Computed values

We ran r2SCAN+U on Cu$_3$NiO$_4$ in C2/m, no. 12 and found that its ΔE$_f$ is -0.84 eV per atom. We ran hybrid DFT (HSE06) on LaZnAlP$_2$O in Pmn2$_1$, no. 31 and found that its a-axis lattice thermal conductivity at room temperature (BTE, HSE06) is 5.03 W/mK, its lattice thermal conductivity κ$_b$ at room temperature from HSE06 BTE calculations is 2.37 W/mK, its κ$_L$ along c at room temperature (HSE06, phonon BTE) is 2.97 W/mK, its phonon MFP at 50% of cumulative κ$_L$ at room temperature from the HSE06 Boltzmann transport equation is 35.5 nm, its average isotopically pure lattice thermal conductivity at room temperature (BTE, HSE06) is 3.47 W/mK and its fraction of the scattering of heat-carrying phonons arising from four-phonon (4ph) processes in an HSE06 Boltzmann transport calculation at room temperature is 10.1 %. When Rh8ZnGeSi2 in Pm, monoclinic is calculated with DFT (r2SCAN), the shear modulus of elasticity is 85 GPa and the Young's modulus of elasticity is 226 GPa. We ran PBEsol, with HSE06's band energies on beryllium telluride in P6$_3$mc, no. 186 and found that its relative contribution of acoustic modes to the resistivity of holes, to the nearest 5% is 20 %, its hole transport relaxation time τ$_h$ is 160 fs, its hole mobility μ$_h$ along the tetragonal, trigonal or hexagonal c axis is 360 cm²/Vs, its hole mobility μ$_h$ along the most favorable axis, calculated with full matrix elements is 750 cm²/Vs, its magnitude of the Seebeck coefficient at a hole concentration of 10¹⁸ cm⁻³ in that model is 340 μV K⁻¹ and its density of states effective mass m*$_d$ of holes from HSE06 bands is 0.42 m₀.